Computed values

## La2Si2O7 [C2/m]
r2SCAN results
density ρ: 4.580 g/cm3
average nearest-neighbor distance: 1.771 Å
lattice parameter along the a axis: 7.269 Å
cell length b: 9.491 Å
c: 4.772 Å
conventional unit cell angle β: 100.8 °
observed: La2Si2O7 (type G (pseudo-orthorhombic, P21/n), P21/c): density 4.61 g/cm³ (powder, 293 K, pycnometer)

## CaMg2Ag2 [I4/mmm]
PBEsol results
volume: 22.8 Å^3/atom

## BaAu3Ga2 [P6/mmm], on the lattice of BaPd3Ga2
MACE-MPA-0 (machine-learned potential) results
lowest ω_opt(Γ) (< 0 if imaginary): 39.35 cm^-1

## RhGaBr6 [C2]
PBEsol+DMFT results
largest paramagnetic-state d-shell local moment at long times: 0.000 μ_B
max. d-shell μ_inst: 1.135 μ_B

## CuBS2 [I-42d]
r2SCAN results
B0: 123 GPa

## TiAlSe [P4/nmm], on the lattice of ZrAlSe
PBEsol results
lowest ω_opt(Γ) (< 0 if imaginary): 63.21 cm^-1

## K4Na2AsP [P-6m2]
r2SCAN+rVV10 results
ΔEf: -0.46 eV/atom

## HgHfF6 [R-3]
r2SCAN results
remark: doubtful: it relaxed to a cell whose proportions differ from the given one's by over 8%; without LO-TO splitting
maximum zone-center phonon frequency (no LO-TO splitting): 618 cm^-1

## LiN3 [I4/mcm]
HSE06 results
computed min. direct gap: 4.735 eV
direction-averaged hole mass mh (harmonic mean): 1.212 m0

## KNaZn2Sb2 [P-3m1]
r2SCAN+D3(BJ) results
computed bandgap: 1.07 eV

## InGaPSb [P222_1]
HSE06 results
density ρ: 5.153 g/cm3
average nearest-neighbor distance: 2.531 Å
lattice parameter along the a axis: 6.015 Å
cell length b: 6.035 Å
c: 5.988 Å
avg. distance from Sb to its 4 NNs: 2.696 Å

## ScRhCuSi [F-43m], on the lattice of ScRhCuAl
optB88-vdW results
computed bandgap: 0.00 eV

## MgHgSn2As3P [P1]
r2SCAN results
largest Mg–ligand distance in the first coordination shell: 2.621 Å

## SrH2PbO2BrCl [Cm], +1% uniaxial strain along [100]
MS0 results
computed bandgap: 3.66 eV

## KBiSTe [R3m]
PBEsol results
volume: 31.0 Å^3/atom

## CsMg2GaSe4 [I-42m]
PET-OMAD-S (machine-learned potential) results
lowest ω_opt(Γ) (< 0 if imaginary): 37.81 cm^-1